DFT results

When AgRhY₄ (space group F4̄3m) is calculated with DFT (r2SCAN), the nearest-neighbour Y–Rh distance is 2.80 Å, the Ag–Ag nearest-neighbor distance is 3.09 Å and the nearest-neighbour Y–Ag distance is 3.24 Å.

When KVO₆HP (space group Pbca) is calculated with DFT (r2SCAN), the modulus of the vanadium nuclear quadrupole coupling e²Qq/h is 7.19 MHz, the highest pure quadrupole resonance frequency of vanadium is 1.51 MHz, the electric field gradient (EFG) Vzz at hydrogen nuclei is 2.17 ×10²¹ V/m², the H-site field-gradient asymmetry parameter is 0.13, the modulus of the hydrogen nuclear quadrupole coupling e²Qq/h is 0.150 MHz and the highest pure quadrupole resonance frequency of hydrogen is 0.117 MHz.

We ran DFT (r2SCAN) on Pd₂USi₂ (space group I4/mmm) and found that its CIELAB lightness is 75, its a* is 5, its b* value is 4 and its CIE 1976 a,b chroma is 6.

When Ag4Au3Ge (space group Immm) is calculated with DFT (r2SCAN), the ε2^inter(0.5 eV) is 51, the ε2^inter(0.75 eV) is 43, the ε2^inter(1 eV) is 47, the ε2^inter(1.25 eV) is 33, the ε2^inter(1.5 eV) is 22 and the ε2^inter(2 eV) is 13.

When NbAgCs₂O₄ (space group I4̄) is calculated with DFT (r2SCAN), the calculated band-gap energy is 2.96 eV.

We ran r²SCAN shifted to the HSE06 gap on Na₃AlS₃O₁₂ (space group R3̄) and found that its ordinary index no at 589 nm (E ⊥ c) is 1.56 and its real part of the refractive index for E ∥ c at 589 nm is 1.55.

We ran r²SCAN+U on Mn₂CuO₆ (space group P3̄1m) and found that its average net Bader charge per Cu atom is 1.44 e, its average net Bader charge per Mn atom is 2.02 e and its average net Bader charge per O atom is -0.91 e.

When Cr₃Y₂O₁₂ (space group Pba2) is calculated with DFT (r2SCAN), the volume per atom is 15.2 Å³ per atom.

When InY₂La₅ (space group Fmm2) is calculated with DFT (r2SCAN), the volume per atom is 33.7 Å³ per atom.

We ran DFT (r2SCAN) on PtRhNiCr (space group Pmmm) and found that its Fermi-level DOS projected onto Cr 3d orbitals (per eV per Cr atom) is 1.26, its Fermi-level DOS projected onto Ni 3d orbitals (per eV per Ni atom) is 1.30, its Fermi-level DOS projected onto Rh 4d orbitals (per eV per Rh atom) is 0.91 and its Fermi-level DOS projected onto Pt 5d orbitals (per eV per Pt atom) is 0.47.

When CdTlNaF₆ (space group P4₂nm) is calculated with hybrid DFT (HSE06), the calculated minimum direct band gap is 4.91 eV, the bandgap calculated with spin–orbit coupling (SOC) is 4.59 eV and the calculated Eg^dir (with SOC) is 4.88 eV.

We ran DFT (r2SCAN) on Pd2Cu5Zn (space group Pbam) and found that its modulus of the zinc nuclear quadrupole coupling e²Qq/h is 10.9 MHz and its highest pure quadrupole resonance frequency of zinc is 3.26 MHz.

When TaZrCeN₃ (space group P2₁/m) is calculated with DFT (r2SCAN), the modulus of the tantalum nuclear quadrupole coupling e²Qq/h is 614 MHz and the highest pure quadrupole resonance frequency of tantalum is 129 MHz.

We ran r²SCAN+rVV10 on Be₄CdTe₅ (space group I4̄m2) and found that its pressure derivative of the band gap is -44.6 meV/GPa, its calculated hydrostatic deformation potential of the gap (dE_g/dlnV) is 2.52 eV, its calculated dE_g^dir/d ln V is 2.52 eV and its B is 56.6 GPa.

We ran r²SCAN+rVV10 on Ir₂La₄Te (space group R3̄m) and found that its ε2^inter(3 eV) is 16 and its ε2^inter(5 eV) is 8.5.

When Zn₂LiRb₃F₈ (space group P3̄m1) is calculated with hybrid DFT (HSE06), the calculated band-gap energy is 7.24 eV.

When Zn₂Ni₉Hf (space group P4/mmm) is calculated with DFT (r2SCAN), the elastic constant C11 is 265 GPa, the elastic constant C12 is 153 GPa, the elastic constant C13 is 167 GPa, the elastic constant C33 is 246 GPa, the elastic constant C44 is 128 GPa and the elastic constant C66 is 115 GPa.

We ran DFT (r2SCAN) on Cr₃V₃As₂ (space group R32) and found that its mean atomic spin moment of vanadium including its induced spin density is 0.42 μ_B and its mean atomic spin moment of chromium including its induced spin density is 0.74 μ_B.

We ran DFT (r2SCAN) on ordered YIn₁.₅Al₁.₅ (space group Pmmm) and found that its Fermi-level DOS projected onto Y 4d orbitals (per eV per Y atom) is 0.49, its Fermi-level DOS projected onto In 5s orbitals (per eV per In atom) is 0.092, its Fermi-level DOS projected onto In 5p orbitals (per eV per In atom) is 0.22 and its Fermi-level DOS projected onto Al 3p orbitals (per eV per Al atom) is 0.23.

We ran DFT (r2SCAN) on Sn₃Sr₇O₂ (space group Cmmm) and found that its average interband ε₂ between 800 and 2500 nm is 10.

When YRbGeS₄ (space group P2₁/m) is calculated with r²SCAN+rVV10, the pressure derivative of the band gap is -21.1 meV/GPa, the calculated hydrostatic deformation potential of the gap (dE_g/dlnV) is 0.58 eV, the calculated dE_g^dir/d ln V is -0.84 eV and the B is 27.3 GPa.

When C24H46Cl2P2Pt (space group P-1) is calculated with r²SCAN+rVV10, the cohesive energy including spin-orbit coupling is 4.30 eV per atom.

When Sb (space group Pmma) is calculated with r²SCAN+rVV10, the elastic constant C11 is 83.3 GPa, the elastic constant C12 is 4.3 GPa, the elastic constant C13 is 36.1 GPa, the elastic constant C22 is 123 GPa, the elastic constant C23 is -15.0 GPa and the elastic constant C33 is 51.3 GPa.

We ran DFT (r2SCAN) on Yb₆Cl₁₃ (space group C2/c) and found that its nearest-neighbour Yb–Cl distance is 2.70 Å.